Computed values

We ran PBE on Ho3Pd4Si4 [Immm, #71] (remark: 4f moments left out) and found that its magnetic moment per atom is 0.00 Bohr magnetons per atom.